ordered Sc₀.₅In₀.₅N (space group #166), +2% biaxial strain in the (10-10) plane / PET-OMAD-S+D3(BJ) (machine-learned potential) / elastic strain energy: 10.66 meV per atom / mean in-plane stress σ∥ (positive = tensile): 7.079 GPa
Ti₃Pt₃Ge₂Si (space group #119), +4.5% biaxial strain in the (001) plane / PET-OMAD-S (machine-learned potential) / elastic strain energy: 40.84 meV per atom / mean in-plane stress σ∥ (positive = tensile): 8.542 GPa
HfZrNb₂O₈ (space group #10), +1.6% uniaxial strain along [001], other dimensions held / GGA-PBE / elastic strain energy: 2.540 meV per atom / uniaxial stress (tension positive): 5.327 GPa
ordered Cs₀.₂₅Rb₀.₇₅H (space group #221), -0.75% uniaxial strain along [110] / GGA-PBE / elastic strain energy: 0.186 meV per atom / uniaxial stress (tension positive): -0.142 GPa